First-principles data

LDA on rescaled PBEsol geometries predicts that the iridium (100) surface (space group Fm-3m) (unreconstructed surface) (remark: not checked against measurements) has an E_vac − EF of 5.90 eV. When Ir (fcc, Fm-3m) is measured, the work function is 5.67 eV ((100) face, field emission retarding potential). a collision-limit estimate on CCSD(T)//PBE0-D3(BJ) predicts that the gas-phase reaction Hf(NCO)(NMe2)3 → Hf(NMe2)3 + NCO (remark: not checked against measurements) has an upper-limit estimate of log10(k∞ / s⁻¹) at T = 200 °C of -42.1, an upper-limit estimate of log10(k∞ / s⁻¹) at T = 300 °C of -31.5 and an upper-limit estimate of log10(k∞ / s⁻¹) at T = 400 °C of -24.0. optB88-vdW//r2SCAN+rVV10 gives the reaction [C2H5O]* + MoCl5 → Cl* + [C2H5O]MoCl4 at a full inhibitor layer of ethanol (bound by EtOH + OH* → C2H5O* + H2O; 4.7 per nm²) on a-Ta2O5 with a surface OH coverage of 4.7 per nm² (1.27 nm² periodic slab model) (remark: not checked against measurements; in the adsorbed product the ligand only bridges to the surface; one patch of a glass that a learned potential made; the slab has a lower form) a reaction energy from the separated reactants to the adsorbed products of -1.36 eV. PBE0-D3(BJ) predicts that the gas-phase reaction Hf(NMe2)3(NiPr2) → Hf(NHiPr)(NMe2)3 + propene (remark: not checked against measurements) has an enthalpy of activation at 298 K (one step) of 273.1 kJ mol⁻¹ and a single-step entropy of activation, ΔS‡, at 298 K and 1 bar of -9 J/(mol K). PBEsol (partly with r2SCAN force constants) + T-matrix and Boltzmann transport predicts that phosphorus at the silicon position in 4H-carborundum (4H polytype, quasicubic silicon site, +1 charge state, defect density 1 × 10²⁰ cm⁻³, without phonon-electron scattering) (remark: the same calculation in r2SCAN missed its lab check on dopants that give free carriers) has an average phonon-defect scattering rate at 2 THz due to the mass difference only of 0.00088 ns⁻¹, an average phonon-defect scattering rate at 3 THz due to the mass difference only of 0.0047 ns⁻¹, an average phonon-defect scattering rate at 4 THz due to the mass difference only of 0.016 ns⁻¹, an average phonon-defect scattering rate at 6 THz due to the mass difference only of 0.12 ns⁻¹, an average phonon-defect scattering rate at 8 THz due to the mass difference only of 0.85 ns⁻¹ and an average phonon-defect scattering rate at 12 THz due to the mass difference only of 1.8 ns⁻¹. DFT (r2SCAN) predicts that an In atom (bonded to 4 O; to 6 O without the defect; 2.52 Å from the defect) at interstitial H (charge -1; as a hydroxyl; nearest metals Zn at 2.4 Å, Zn at 2.5 Å, In at 2.5 Å, Zn at 2.5 Å and In at 2.9 Å) in a-In–Ga–Zn–O with cation ratio In:Ga:Zn = 5:1:6 (remark: such values missed their lab check, which had only other elements; a learned potential made the glass; metals trap two of the electrons, and in HSE06 such forms are almost never as stable as charge +1; includes a lasting rearrangement of the glass) has a ¹¹⁵In nuclear quadrupole coupling constant (C_Q) of 213 MHz and an electric-field-gradient (EFG) asymmetry η of 0.37. HSE06 at r2SCAN's lattice predicts that C on O's site next to Sr on Hf's site in HfZrO4 (space group Pc) (polar orthorhombic phase, Hf and Zr in alternate (001) planes, charge +4, at a 3-fold site of O, C1 symmetry) (remark: the structure changed as it relaxed) has an average C–O bond length over 3 bonds to the defect C of 1.273 Å. rev-vdW-DF2 gives CHC(C)O adsorbed on Cu(111) a q_ads (Bader) of -1.04 e, an adsorbate-induced work function change, one adsorbate per 0.9 nm² of 0.91 eV and a highest harmonic wavenumber of the adsorbate of 2900 cm-1. B2GP-PLYP-D3(BJ)//ωB97X-D3(BJ) predicts that the gas-phase ion-pair formation e⁻ + Zr(OiPr)4 → Zr(OiPr)3⁺ + OiPr⁻ + e⁻ (remark: not checked against measurements) has a thermochemical threshold at 0 K of 8.82 eV. HSE06 on r2SCAN geometries predicts that an extra Zn atom in amorphous Si3N4 (charge +2, Fermi level at mid-gap, mean over cells' lowest sites) (remark: not checked against measurements; a learned potential made the glass; the guest binds to a flaw of the glass in some cells) has an E_sol (ref. free Zn atom) of -0.03 eV. RPBE on r2SCAN geometries gives Co on Ti's site in Ti2AlC (space group P63/mmc) a magnetic moment on the Co atom of 0.0 Bohr magnetons. TASK on r2SCAN geometries gives rhombohedral (R3m) InGaZnO4 in which 6.25% of the Ga is replaced by Sn ([Sn] = 7.7×10²⁰ cm⁻³) (crystalline, separate Ga and Zn layers, periodic dopants (q = 0), undoped r2SCAN cell, w/o SOC) (remark: the same calculation in HSE06 missed its lab check) a Fermi level relative to the valence band maximum of 3.399 eV, an upward shift of the absorption onset energy of 0.731 eV, a m*_opt (electrons) of 0.402 m₀ and a ħω_p of 1.62 eV.